With rSCAN, we obtain for a tungsten-on-zirconium substitution (WZr) in hexagonal B4 Ta1 Zr1 (P6/mmm, #191) (1 in 4) a density of states N(E) averaged over approximately EF ± 0.4 eV of 0.275 states/eV per atom.
Calculations on cubic perovskite SrHfO3 with PBE+U yield a longitudinal wave speed cL in a polycrystal of 6.385 km/s, a transverse sound velocity vt of the polycrystalline aggregate of 3.714 km/s and a Debye temperature from elastic constants of 506.1 K. Measurements on SrHfO3 (orthorhombic perovskite, Pnma) find a longitudinal speed of sound of 6118 m/s (ceramic, 298 K, 91% dense, ultrasonic pulse-echo), a transverse speed of sound of 3.531 km/s (ceramic, 298 K, 91% dense, ultrasonic pulse-echo) and a Debye temperature of 490 K (ceramic, from elastic constants, 91% dense, ultrasonic pulse-echo).
With r2SCAN meta-GGA, we obtain for orthorhombic As1 Mg3 Sb1 (Cmme, #67) a ρ of 3.446 g/cm³, a mean nearest-neighbor separation of 2.712 Å, a unit-cell edge length a of 8.760 Å, a b-axis lattice constant of 9.302 Å, a cell parameter along the c axis of 6.378 Å and an average nearest-neighbor distance around As (CN = 6) of 2.687 Å.
Calculations on the (001) facet of B27 FeB (4.0 Å film) with DFT-LDA yield a density of states N(E) averaged over approximately EF ± 0.2 eV of 0.536 states/eV per atom, a spin polarization P close to the Fermi level of -38.32 % and a largest atomic spin magnetic moment of 2.249 μB.
With PET-OMat-S (machine-learned potential), we obtain for monoclinic Ga1 In3 Sb4 (Cm, #8) a V/N of 34.9 Å³/atom.
Calculations on monoclinic Mo2 S1 Se7 Sn2 (Pm, #6) with PBE+D3(BJ) yield a formation energy from the elements of -0.35 eV atom⁻¹.
Calculations on P substituting for Si (site 5 of 9) in Ge7Si9 (Pm) (1 in 18) with DFT (PBEsol) yield a unit-cell edge length a of 7.820 Å, a b-axis lattice constant of 3.953 Å, a cell parameter along the c axis of 11.64 Å, a doped-site bond distance d_avg, averaged over the 4 nearest neighbours of 2.375 Å and a volume change per atom of -0.468 %.
Calculations on the (001) facet of tetragonal Ge2 Ni1 Pd2 Ru1 (P-4m2, #115) (6.4 Å film) with DFT-LDA yield a density of states N(E) averaged over approximately EF ± 0.2 eV of 1.143 states/eV per atom.
With r2SCAN+rVV10, we obtain for a two-dimensional structure of rhombohedral BN (2 layers) (remark: doubtful) an ionization potential of 6.09 eV.
Calculations on the (11-20) facet of rhombohedral Cs2 O1 (R-3m, #166) (4.3 Å film) with DFT-LDA yield a CBM depth below vacuum of 1.55 eV. Measurements on Cs2 O1 (R-3m) find an electron affinity of 0.6 eV (approximate).
Calculations on the (11-20) facet of rhombohedral Cs2 F1 H1 (R-3m, #166) (6.6 Å film) with DFT (PBE) yield a CBM depth below vacuum of 0.86 eV.
With DFT (PBEsol), we obtain for an indium-on-copper substitution (InCu) in tetragonal B1 Ba1 Cu1 La1 O5 (P4bm, #100) (1 in 4) a density of states N(E) averaged over approximately EF ± 0.4 eV of 0.045 states/eV per atom.
With r2SCAN meta-GGA, we obtain for monoclinic In1 O7 Si2 Y1 (C2, #5) an effective mass of electrons of 0.47 m_0.
With DFT (PBE), we obtain for neutral antisite gold on the platinum sublattice (AuPt) (11-fold site) in orthorhombic Al1 Au1 P2 Pt10 (Pmmm, #47) (28-atom cell) a mean radial shift ⟨Δr⟩ of the defect's first neighbours (negative if inward) of 0.034 Å and a max. displacement of host atoms of 0.107 Å.
With DFT (PBE), we obtain for tetragonal Hf1 O8 Ti2 Zr1 (P-4m2, #115) a highest zone-center phonon frequency of the computed cell of 676.3 cm⁻¹.
With PBE+D3(BJ), we obtain for a phosphorus-on-oxygen substitution (PO) (site 1 of 3) in orthorhombic O2 Se1 (Pmc2_1, #26) (1 in 16) a unit-cell edge length a of 5.399 Å, a b-axis lattice constant of 4.667 Å, a cell parameter along the c axis of 7.508 Å, an average distance from the dopant site to its nearest neighbor of 2.295 Å and a volume change per atom of 5.567 %.